At the HSE level, Li8Sr3Ca3CuP3N12 in P2_1 shows a formation energy of -0.85 eV/atom.